a ZnNi₂Y(001) slab [Pmma] (13.0 Å thick film) was studied in PET-OMat-S (machine-learned potential), where its surface energy σ equals 0.8 J m⁻².
Within PBEsol, O at the N position in CsH₂N [P1] (sublattice concentration 1/8) is found to have a cell parameter a of 4.293 Å, a cell parameter along the b axis of 4.667 Å, a lattice parameter c of 4.699 Å, an average nearest-neighbor distance at the 2-coordinate dopant site of 0.995 Å and a ΔV/V (per-atom volumes) of 8.159 %.
Within OFR2, Ca at the Yb position in C15 Ir₂Yb (sublattice concentration 1/8) is found to have a density of states within about 0.4 eV of the Fermi energy of 0.875 states/eV per atom.
A neutral P-site vacancy in ZnPVO₅ [C2/c] (32-atom simulation cell) was studied in r2SCAN, where its net spin magnetisation per cell equals 3 μ_B and its largest on-site spin moment equals 0.789 μ_B.
Within PBEsol, neutral interstitial H in Rh₂Mg₂Sr [I4/mmm] (25-atom simulation cell) is found to have a density of states within about 0.4 eV of the Fermi energy of 0.423 states/eV per atom.
Within r2SCAN, InGa2YSc2N6 [Amm2] is found to have a mean bond length at the Y site for 5-fold coordination of 2.246 Å.
Within PBEsol, S substituting for N (site 2 of 2) in Mg3HfTi2N6 [C2/m] (1 in 18) (remark: doubtful) is found to have a substitutional energy of 1.2 eV.
Within r2SCAN, an Au₃TiMg₂(101) slab [P4/mmm] (12.0 Å thick film) is found to have a net spin moment of 0.2 μB per atom.
Within r2SCAN+rVV10, Ru at the Rh position in Co₄Rh [P-6m2] (Ru doping level: 16.7%) is found to have a density of states within about 0.4 eV of the Fermi energy of 0.879 states/eV per atom, a spin polarisation near the Fermi level of -51.80 %, a net spin magnetisation per cell of 47.56 μ_B and a largest on-site spin moment of 2.080 μ_B.
S at the P position (site 6 of 6) in Ga₄NP₃ [Cm] (sublattice concentration 1/12) was studied in r2SCAN+D4, where its calculated largest Eg near the Fermi energy equals 0.965 eV and its calculated HOMO-LUMO energy gap ΔEHL equals 0.000 eV.
CaRbBrI₂ [P2₁/m] was studied in LDA, where its CBM effective mass equals 0.33 m_0.
A neutral Se antisite on the S site (site 2 of 3) in GaAsS₃Se [P1] (36-atom supercell, referenced to the pure elements) was studied in PBEsol, where its ΔEf equals 0.2 eV.